DFT results

crystal & case & theory & remark & quadrupole coupling C_Q of ²H [MHz] & field-gradient asymmetry η \\
\hline
reduced-density amorphous InGaZnO$_{4}$ (ρ = 5.24 g cm⁻³) & H atom (neighbours Ga at 1.60 Å (which has 3 O); nearest O at 2.80 and 2.90 Å) at an O vacancy holding one H (charge +1; as H on metal; the missing O was bonded to 2 In and 1 Ga; nearest metals Ga at 1.8 Å, In at 2.3 Å, In at 2.4 Å, Ga at 3.3 Å and In at 3.4 Å) & HSE06 on r2SCAN geometries & such values missed their lab check, which had only other elements; a learned potential made the glass & 0.069 & 0.03 \\